Relaxed structures from a DFT study of Co(CO)4 adsorbed on Co/Si-terminated CoSi(100) precovered with 4.3 I per nm²

They can include metastable forms and reference structures, such as a clean host or a free molecule. Learned potentials proposed many of the starting structures, and made any amorphous part.

A slab (C4Co49I5O4Si48), relaxed in rev-vdW-DF2 with the first 48 atoms held:
110
Lattice="12.4992 0 0 -3.1248 9.3744 0 0 0 27.5" pbc="T T F"
Co 0 2.219 6
Co 6.25 2.219 6
Co 3.125 5.344 6
Co 9.374 5.344 6
Co 0 8.469 6
Co 6.25 8.469 6
Si 0.983 0 6.055
Si 7.232 0 6.055
Si 4.107 3.125 6.055
Si 10.357 3.125 6.055
Si 0.983 6.25 6.055
Si 7.232 6.25 6.055
Si 4.687 0.58 6.874
Si 10.937 0.58 6.874
Co 2.468 1.562 6.929
Co 8.718 1.562 6.929
Si 1.562 3.704 6.874
Si 7.812 3.704 6.874
Co -0.657 4.687 6.929
Co 5.593 4.687 6.929
Si -1.562 6.829 6.874
Si 4.687 6.829 6.874
Co 2.468 7.812 6.929
Co 8.718 7.812 6.929
Co 4.687 2.468 8.21
Co 10.937 2.468 8.21
Co 1.562 5.593 8.21
Co 7.812 5.593 8.21
Co -1.562 8.718 8.21
Co 4.687 8.718 8.21
Si 0.58 1.562 8.264
Si 6.829 1.562 8.264
Si 3.704 4.687 8.264
Si 9.954 4.687 8.264
Si 0.58 7.812 8.264
Si 6.829 7.812 8.264
Co 5.344 0 9.138
Co 11.594 0 9.138
Si 3.125 0.983 9.084
Si 9.374 0.983 9.084
Co 2.219 3.125 9.138
Co 8.469 3.125 9.138
Si 0 4.107 9.084
Si 6.25 4.107 9.084
Co -0.906 6.25 9.138
Co 5.344 6.25 9.138
Si 3.125 7.232 9.084
Si 9.374 7.232 9.084
Co 0.006 2.216 10.415
Co 6.276 2.224 10.414
Co 3.144 5.34 10.411
Co 9.389 5.344 10.414
Co 0.017 8.472 10.409
Co 6.262 8.486 10.422
Si 7.237 0.007 10.504
Si 4.119 3.109 10.485
Si 10.354 3.11 10.496
Si 0.99 6.24 10.473
Si 7.233 6.249 10.485
Si -2.142 9.371 10.48
Si 4.713 0.556 11.32
Si 10.934 0.556 11.348
Co 2.493 1.533 11.324
Si 1.574 3.673 11.313
Si 7.828 3.683 11.326
Co -0.634 4.652 11.319
Co 5.607 4.655 11.332
Si -1.546 6.805 11.307
Si 4.698 6.805 11.315
Co 2.48 7.784 11.322
Co 8.73 7.78 11.334
Co 8.709 1.553 11.405
Co 4.745 2.472 12.59
Co 10.971 2.492 12.602
Co 1.602 5.606 12.567
Co 7.849 5.601 12.577
Co -1.52 8.738 12.567
Co 4.72 8.71 12.593
Si 0.567 1.52 12.774
Si 3.686 4.632 12.772
Si 9.962 4.666 12.777
Si 0.565 7.768 12.757
Si 6.816 7.787 12.819
Si 6.852 1.502 12.925
Co -0.888 6.138 13.435
Si 3.235 0.917 13.529
Co 2.208 3.012 13.455
Si 0.126 4.042 13.532
Si 6.334 4.041 13.524
Co 5.314 6.154 13.463
Si 3.219 7.159 13.527
Si 9.52 7.153 13.53
Co 2.192 9.264 13.471
Co 8.493 9.26 13.457
Co 8.479 3.103 13.571
Si 9.509 0.951 13.656
C 8.651 3.697 15.308
Co 8.715 1.749 15.756
I 5.384 5.076 15.806
I -0.47 5.34 15.845
I 2.238 8.242 15.842
I 2.469 2.089 15.858
I 8.985 8.347 15.851
C 8.686 0.009 16.041
O 8.723 4.662 15.979
O 5.6 8.309 16.458
C 10.212 2.049 16.688
C 7.275 2.02 16.794
O 11.112 2.176 17.394
O 6.417 2.103 17.557

A slab (C4Co49I5O4Si48), relaxed in rev-vdW-DF2 with the first 48 atoms held:
110
Lattice="12.4992 0 0 -3.1248 9.3744 0 0 0 27.5" pbc="T T F"
Co 0 2.219 6
Co 6.25 2.219 6
Co 3.125 5.344 6
Co 9.374 5.344 6
Co 0 8.469 6
Co 6.25 8.469 6
Si 0.983 0 6.055
Si 7.232 0 6.055
Si 4.107 3.125 6.055
Si 10.357 3.125 6.055
Si 0.983 6.25 6.055
Si 7.232 6.25 6.055
Si 4.687 0.58 6.874
Si 10.937 0.58 6.874
Co 2.468 1.562 6.929
Co 8.718 1.562 6.929
Si 1.562 3.704 6.874
Si 7.812 3.704 6.874
Co -0.657 4.687 6.929
Co 5.593 4.687 6.929
Si -1.562 6.829 6.874
Si 4.687 6.829 6.874
Co 2.468 7.812 6.929
Co 8.718 7.812 6.929
Co 4.687 2.468 8.21
Co 10.937 2.468 8.21
Co 1.562 5.593 8.21
Co 7.812 5.593 8.21
Co -1.562 8.718 8.21
Co 4.687 8.718 8.21
Si 0.58 1.562 8.264
Si 6.829 1.562 8.264
Si 3.704 4.687 8.264
Si 9.954 4.687 8.264
Si 0.58 7.812 8.264
Si 6.829 7.812 8.264
Co 5.344 0 9.138
Co 11.594 0 9.138
Si 3.125 0.983 9.084
Si 9.374 0.983 9.084
Co 2.219 3.125 9.138
Co 8.469 3.125 9.138
Si 0 4.107 9.084
Si 6.25 4.107 9.084
Co -0.906 6.25 9.138
Co 5.344 6.25 9.138
Si 3.125 7.232 9.084
Si 9.374 7.232 9.084
Co 0.017 2.218 10.415
Co 6.258 2.217 10.411
Co 3.111 5.345 10.435
Co 9.399 5.348 10.422
Co 0.03 8.471 10.433
Co 6.266 8.46 10.406
Si 4.103 3.123 10.481
Si 10.357 3.13 10.466
Si 7.245 6.242 10.473
Si 0.983 6.258 10.512
Si -2.13 9.369 10.485
Si 4.112 9.361 10.476
Si 10.95 0.529 11.302
Si 4.706 0.57 11.315
Co 8.725 1.544 11.305
Si 1.561 3.685 11.333
Si 7.833 3.687 11.307
Co -0.65 4.689 11.345
Co 5.617 4.658 11.309
Si -1.538 6.808 11.328
Si 4.702 6.811 11.308
Co 8.75 7.775 11.331
Co 2.46 1.558 11.373
Co 2.493 7.779 11.413
Co 10.913 2.426 12.544
Co 4.701 2.506 12.581
Co 7.857 5.604 12.574
Co -1.518 8.705 12.592
Co 4.768 8.77 12.584
Si 6.819 1.559 12.74
Co 1.578 5.56 12.725
Si 0.559 1.484 12.8
Si 9.94 4.648 12.847
Si 3.726 4.662 12.762
Si 0.595 7.828 12.827
Si 6.84 7.763 12.765
Si -0.1 3.879 13.404
Co 5.378 6.154 13.411
Si 3.232 0.921 13.511
Si 9.463 0.902 13.51
Co 8.453 3.004 13.464
Si 6.359 4.043 13.522
Si 9.473 7.151 13.548
Co 2.25 9.341 13.495
Co 8.442 9.262 13.475
Co 2.095 3.115 13.588
Co -0.891 6.166 13.607
Si 3.384 7.303 13.611
C 1.815 5.762 14.552
O 2.645 6.577 15.083
Co 0.512 4.786 15.405
C -0.684 6.468 15.412
I 2.404 1.794 15.822
I 5.607 5.169 15.831
I 5.749 0.204 15.943
I 8.602 2.277 15.865
I 8.554 8.294 15.853
C -0.478 3.56 16.291
O -0.854 7.156 16.347
C 1.379 5.088 16.923
O -0.903 2.778 17.017
O 1.945 5.272 17.903

A slab (C4Co49I5O4Si48), relaxed in rev-vdW-DF2 with the first 48 atoms held:
110
Lattice="12.4992 0 0 -3.1248 9.3744 0 0 0 27.5" pbc="T T F"
Co 0 2.219 6
Co 6.25 2.219 6
Co 3.125 5.344 6
Co 9.374 5.344 6
Co 0 8.469 6
Co 6.25 8.469 6
Si 0.983 0 6.055
Si 7.232 0 6.055
Si 4.107 3.125 6.055
Si 10.357 3.125 6.055
Si 0.983 6.25 6.055
Si 7.232 6.25 6.055
Si 4.687 0.58 6.874
Si 10.937 0.58 6.874
Co 2.468 1.562 6.929
Co 8.718 1.562 6.929
Si 1.562 3.704 6.874
Si 7.812 3.704 6.874
Co -0.657 4.687 6.929
Co 5.593 4.687 6.929
Si -1.562 6.829 6.874
Si 4.687 6.829 6.874
Co 2.468 7.812 6.929
Co 8.718 7.812 6.929
Co 4.687 2.468 8.21
Co 10.937 2.468 8.21
Co 1.562 5.593 8.21
Co 7.812 5.593 8.21
Co -1.562 8.718 8.21
Co 4.687 8.718 8.21
Si 0.58 1.562 8.264
Si 6.829 1.562 8.264
Si 3.704 4.687 8.264
Si 9.954 4.687 8.264
Si 0.58 7.812 8.264
Si 6.829 7.812 8.264
Co 5.344 0 9.138
Co 11.594 0 9.138
Si 3.125 0.983 9.084
Si 9.374 0.983 9.084
Co 2.219 3.125 9.138
Co 8.469 3.125 9.138
Si 0 4.107 9.084
Si 6.25 4.107 9.084
Co -0.906 6.25 9.138
Co 5.344 6.25 9.138
Si 3.125 7.232 9.084
Si 9.374 7.232 9.084
Co 0.016 2.222 10.412
Co 6.263 2.241 10.423
Co 3.147 5.343 10.42
Co 9.377 5.338 10.42
Co 0.023 8.465 10.409
Co 6.269 8.469 10.412
Si 7.237 0.004 10.473
Si 4.115 3.132 10.501
Si 10.355 3.121 10.485
Si 0.99 6.233 10.483
Si 7.231 6.233 10.499
Si -2.133 9.364 10.47
Si 4.708 0.561 11.307
Si 10.959 0.56 11.304
Co 2.485 1.528 11.323
Co 8.731 1.532 11.332
Si 1.584 3.675 11.325
Co -0.635 4.652 11.332
Si -1.551 6.791 11.314
Si 4.701 6.811 11.323
Co 2.482 7.783 11.318
Co 8.742 7.775 11.317
Si 7.803 3.68 11.36
Co 5.59 4.687 11.411
Co 4.716 2.474 12.597
Co 10.974 2.488 12.578
Co 1.61 5.605 12.589
Co 7.835 5.61 12.613
Co -1.522 8.721 12.556
Co 4.723 8.733 12.552
Si 0.567 1.521 12.763
Si 6.807 1.539 12.803
Si 3.705 4.634 12.841
Si 9.936 4.637 12.792
Si 0.564 7.756 12.775
Si 6.84 7.796 12.766
Co 2.212 9.26 13.444
Co 8.491 9.261 13.43
Si 3.241 0.878 13.5
Si 9.518 0.891 13.515
Co 2.202 3.004 13.466
Co 8.468 3.009 13.472
Si 0.122 4.033 13.542
Co -0.915 6.135 13.456
Si 3.21 7.179 13.515
Si 9.503 7.165 13.529
Co 5.359 6.265 13.582
Si 6.34 4.089 13.712
C 5.553 6.954 15.297
I 2.369 1.752 15.801
I 8.757 1.85 15.82
I 8.884 8.484 15.849
Co 5.757 5.106 15.892
I -0.57 5.227 15.853
O 5.579 7.946 15.931
I 2.28 8.4 15.853
C 4.016 4.729 16.109
C 7.515 4.939 16.104
O 2.92 4.817 16.459
O 8.604 5.031 16.474
C 5.716 5.545 17.604
O 5.712 5.795 18.725

A slab (C4Co49I5O4Si48), relaxed in rev-vdW-DF2 with the first 48 atoms held:
110
Lattice="12.4992 0 0 -3.1248 9.3744 0 0 0 27.5" pbc="T T F"
Co 0 2.219 6
Co 6.25 2.219 6
Co 3.125 5.344 6
Co 9.374 5.344 6
Co 0 8.469 6
Co 6.25 8.469 6
Si 0.983 0 6.055
Si 7.232 0 6.055
Si 4.107 3.125 6.055
Si 10.357 3.125 6.055
Si 0.983 6.25 6.055
Si 7.232 6.25 6.055
Si 4.687 0.58 6.874
Si 10.937 0.58 6.874
Co 2.468 1.562 6.929
Co 8.718 1.562 6.929
Si 1.562 3.704 6.874
Si 7.812 3.704 6.874
Co -0.657 4.687 6.929
Co 5.593 4.687 6.929
Si -1.562 6.829 6.874
Si 4.687 6.829 6.874
Co 2.468 7.812 6.929
Co 8.718 7.812 6.929
Co 4.687 2.468 8.21
Co 10.937 2.468 8.21
Co 1.562 5.593 8.21
Co 7.812 5.593 8.21
Co -1.562 8.718 8.21
Co 4.687 8.718 8.21
Si 0.58 1.562 8.264
Si 6.829 1.562 8.264
Si 3.704 4.687 8.264
Si 9.954 4.687 8.264
Si 0.58 7.812 8.264
Si 6.829 7.812 8.264
Co 5.344 0 9.138
Co 11.594 0 9.138
Si 3.125 0.983 9.084
Si 9.374 0.983 9.084
Co 2.219 3.125 9.138
Co 8.469 3.125 9.138
Si 0 4.107 9.084
Si 6.25 4.107 9.084
Co -0.906 6.25 9.138
Co 5.344 6.25 9.138
Si 3.125 7.232 9.084
Si 9.374 7.232 9.084
Co 0.019 2.219 10.423
Co 6.267 2.218 10.419
Co 3.143 5.344 10.421
Co 9.387 5.338 10.423
Co 0.014 8.469 10.418
Co 6.267 8.465 10.421
Si 4.116 3.123 10.476
Si 10.364 3.111 10.485
Si 0.987 6.245 10.48
Si 7.242 6.247 10.482
Si -2.141 9.373 10.487
Si 4.115 9.366 10.483
Si 4.702 0.562 11.312
Si 10.959 0.553 11.324
Co 8.736 1.529 11.338
Co 2.472 1.557 11.33
Si 1.574 3.68 11.323
Si 7.836 3.681 11.317
Co -0.64 4.656 11.331
Co 5.611 4.679 11.322
Si -1.551 6.802 11.316
Si 4.706 6.809 11.323
Co 2.48 7.788 11.332
Co 8.736 7.783 11.332
Co 4.728 2.496 12.584
Co 10.973 2.48 12.591
Co 1.6 5.597 12.581
Co 7.85 5.619 12.6
Co -1.531 8.731 12.588
Co 4.716 8.714 12.59
Si 6.821 1.498 12.782
Si 9.94 4.632 12.794
Si 3.709 4.658 12.767
Si 0.565 7.755 12.784
Si 6.814 7.762 12.812
Si 0.578 1.524 12.861
Si 3.214 0.916 13.433
Si 6.357 4.023 13.442
Si 9.492 0.902 13.534
Co 2.228 3.037 13.509
Co 8.438 3.021 13.472
Si 0.095 4.035 13.516
Co -0.923 6.141 13.463
Co 5.341 6.106 13.535
Si 3.21 7.163 13.52
Si 9.488 7.163 13.526
Co 2.181 9.28 13.472
Co 8.461 9.259 13.46
O 2.68 3.42 15.475
I 8.735 2.02 15.861
I -0.624 5.218 15.878
I 2.391 8.389 15.877
I 8.745 8.393 15.889
I 5.733 6.068 16.025
C 3.277 3.877 16.365
Co 4.147 4.471 17.792
C 5.749 3.759 18.225
C 3.755 6.072 18.535
O 6.733 3.273 18.565
C 3.216 3.515 18.956
O 3.482 7.047 19.079
O 2.608 2.889 19.702

A slab (C4Co49I5O4Si48), relaxed in rev-vdW-DF2 with the first 48 atoms held:
110
Lattice="12.4992 0 0 -3.1248 9.3744 0 0 0 27.5" pbc="T T F"
Co 0 2.219 6
Co 6.25 2.219 6
Co 3.125 5.344 6
Co 9.374 5.344 6
Co 0 8.469 6
Co 6.25 8.469 6
Si 0.983 0 6.055
Si 7.232 0 6.055
Si 4.107 3.125 6.055
Si 10.357 3.125 6.055
Si 0.983 6.25 6.055
Si 7.232 6.25 6.055
Si 4.687 0.58 6.874
Si 10.937 0.58 6.874
Co 2.468 1.562 6.929
Co 8.718 1.562 6.929
Si 1.562 3.704 6.874
Si 7.812 3.704 6.874
Co -0.657 4.687 6.929
Co 5.593 4.687 6.929
Si -1.562 6.829 6.874
Si 4.687 6.829 6.874
Co 2.468 7.812 6.929
Co 8.718 7.812 6.929
Co 4.687 2.468 8.21
Co 10.937 2.468 8.21
Co 1.562 5.593 8.21
Co 7.812 5.593 8.21
Co -1.562 8.718 8.21
Co 4.687 8.718 8.21
Si 0.58 1.562 8.264
Si 6.829 1.562 8.264
Si 3.704 4.687 8.264
Si 9.954 4.687 8.264
Si 0.58 7.812 8.264
Si 6.829 7.812 8.264
Co 5.344 0 9.138
Co 11.594 0 9.138
Si 3.125 0.983 9.084
Si 9.374 0.983 9.084
Co 2.219 3.125 9.138
Co 8.469 3.125 9.138
Si 0 4.107 9.084
Si 6.25 4.107 9.084
Co -0.906 6.25 9.138
Co 5.344 6.25 9.138
Si 3.125 7.232 9.084
Si 9.374 7.232 9.084
Co 0.02 2.218 10.426
Co 6.264 2.216 10.422
Co 3.141 5.342 10.421
Co 9.39 5.34 10.421
Co 0.017 8.466 10.42
Co 6.267 8.464 10.419
Si 4.12 3.122 10.481
Si 10.358 3.114 10.481
Si 7.238 6.238 10.484
Si 0.992 6.252 10.48
Si -2.136 9.373 10.482
Si 4.115 9.366 10.481
Si 10.957 0.548 11.321
Si 4.703 0.562 11.319
Co 8.737 1.53 11.333
Co 2.478 1.552 11.327
Si 1.584 3.69 11.31
Si 7.829 3.678 11.324
Co -0.655 4.682 11.314
Co 5.618 4.662 11.332
Si -1.55 6.805 11.315
Si 4.703 6.807 11.321
Co 2.484 7.79 11.334
Co 8.733 7.786 11.325
Co 4.726 2.503 12.597
Co 10.961 2.462 12.586
Co 1.602 5.607 12.592
Co 7.853 5.612 12.598
Co -1.527 8.709 12.584
Co 4.722 8.74 12.587
Si 0.579 1.496 12.832
Si 6.813 1.517 12.78
Si 3.704 4.65 12.783
Si 9.945 4.625 12.816
Si 0.578 7.753 12.797
Si 6.81 7.765 12.794
Si 3.219 0.918 13.441
Si 0.066 4.014 13.387
Si 9.481 0.897 13.535
Co 2.193 3.026 13.491
Co 8.449 3.016 13.467
Si 6.365 4.048 13.543
Co -0.915 6.118 13.547
Co 5.326 6.151 13.468
Si 9.467 7.143 13.487
Si 3.238 7.173 13.529
Co 8.475 9.235 13.493
Co 2.189 9.276 13.478
O 2.295 3.33 15.576
I 8.737 2.071 15.861
I 5.602 5.23 15.888
I 2.564 8.433 15.884
I -0.875 6.182 16.049
I 8.756 8.631 15.957
C 1.62 3.83 16.388
Co 0.702 4.47 17.756
C -0.938 3.87 18.22
C 1.174 6.053 18.492
O 10.56 3.457 18.603
C 1.553 3.455 18.93
O 1.514 7.005 19.038
O 2.105 2.79 19.686
